According to RPBE, isolated Ir_ad on pseudomorphic Ir_2ML/Ru(0001) (remark: the same calculation in r2SCAN+rVV10 missed its lab check on metal adatoms; the added element's arrangement is assumed) has an adsorption energy referenced to the isolated gas-phase atom (negative if bound) of -5.030 eV. At the RPBE level, an isolated Rh adatom on Rh(111) with 0.25 ML of Si substituted into the surface layer (remark: the same calculation in r2SCAN+rVV10 missed its lab check on metal adatoms; the added element's arrangement is assumed) shows an adsorption energy referenced to the isolated gas-phase atom (negative if bound) of -4.386 eV. According to RPBE, an isolated Cu adatom on Co(0001) with 25% Sb in the top layer (remark: the same calculation in r2SCAN+rVV10 missed its lab check on metal adatoms; the added element's arrangement is assumed) has an adsorption energy referenced to the isolated gas-phase atom (negative if bound) of -2.185 eV. According to rev-vdW-DF2, a single Ta atom adsorbed on bare Si(100) in the p(2×2) asymmetric-dimer reconstruction (remark: the same calculation in r2SCAN+rVV10 missed its lab check on metal adatoms) has an adsorption energy referenced to the isolated gas-phase atom (negative if bound) of -6.586 eV. According to r2SCAN+rVV10, an isolated Al adatom on O-terminated TiN(111) (a full O monolayer in place of the next N layer) (remark: this method missed its lab check on metal adatoms; an idealized termination) has an adsorption energy referenced to the isolated gas-phase atom (negative if bound) of -3.733 eV. According to r2SCAN+rVV10, a single Ru adatom on Ta(110) with Zr in a quarter of its top layer (remark: this method missed its lab check on metal adatoms; the slab's magnetism may be an artefact; the added element's arrangement is assumed) has an adsorption energy referenced to the isolated gas-phase atom (negative if bound) of -7.128 eV. According to PBEsol, an individual Co atom on the (100) surface of Mo (remark: the same calculation in r2SCAN+rVV10 missed its lab check on metal adatoms; functionals disagree on its spin) has an adsorption energy referenced to the isolated gas-phase atom (negative if bound) of -5.671 eV. According to PBEsol, a single Cu adatom on Cu(110) at +3% biaxial strain (remark: the same calculation in r2SCAN+rVV10 missed its lab check on metal adatoms) has an adsorption energy referenced to the isolated gas-phase atom (negative if bound) of -3.730 eV. According to PBEsol, a single Cu adatom on a 1-ML pseudomorphic Ta overlayer on W(110) (remark: the same calculation in r2SCAN+rVV10 missed its lab check on metal adatoms; the added element's arrangement is assumed) has an adsorption energy referenced to the isolated gas-phase atom (negative if bound) of -3.939 eV. According to PBEsol, a single Si adatom on graphene (remark: not checked against measurements) has an adsorption energy referenced to the isolated gas-phase atom (negative if bound) of -0.829 eV. According to r2SCAN+rVV10, a single As atom adsorbed on clean InAs(110) (remark: not checked against measurements) has an adsorption energy referenced to the isolated gas-phase atom (negative if bound) of -1.947 eV. According to r2SCAN+rVV10, a single Ir adatom on Ir(111) with Ru in a quarter of its top layer (remark: this method missed its lab check on metal adatoms; the added element's arrangement is assumed) has an adsorption energy referenced to the isolated gas-phase atom (negative if bound) of -5.510 eV. According to r2SCAN+rVV10, an isolated S adatom on clean Ta-terminated θ-TaN(0001) (remark: not checked against measurements; the program warned about an electronic state; the slab's magnetism may be an artefact) has an adsorption energy referenced to the isolated gas-phase atom (negative if bound) of -7.207 eV. At the r2SCAN+rVV10 level, a single Mo adatom on bare NiSi(010), in the setting Pnma, whose b is the shortest axis (remark: this method missed its lab check on metal adatoms; the thin slab distorts; the surface is metastable, as it has a lower form) shows an adsorption energy referenced to the isolated gas-phase atom (negative if bound) of -5.262 eV. At the PBEsol level, a single Rh adatom on monolayer MoS2 (remark: the same calculation in r2SCAN+rVV10 missed its lab check on metal adatoms) shows an adsorption energy referenced to the isolated gas-phase atom (negative if bound) of -3.848 eV. According to RPBE, an isolated Ti atom on pristine W2N(001) (tetragonal, prototype β-Mo2N) (remark: the same calculation in r2SCAN+rVV10 missed its lab check on metal adatoms; the adatom is metastable, as it's lower once it enters or rearranges the surface; the surface is metastable, as it has a lower form) has an adsorption energy referenced to the isolated gas-phase atom (negative if bound) of -4.369 eV. According to RPBE, an adsorbed Cu monomer on compressively strained Ni(111) (1.5%, biaxial) (remark: the same calculation in r2SCAN+rVV10 missed its lab check on metal adatoms) has an adsorption energy referenced to the isolated gas-phase atom (negative if bound) of -2.524 eV. At the HSE06+D3(BJ)//r2SCAN+rVV10 level, a single H atom adsorbed on clean AlN(10-10) (remark: not checked against measurements) shows an adsorption energy referenced to the isolated gas-phase atom (negative if bound) of -2.504 eV.